Computed values

Ba3Sn2 in No. 96; HSE06 + spin-orbit coupling; intrinsic electrical conductivity divided by the relaxation time at 300 K 4.8e-06 ×10¹⁸ per Ω m s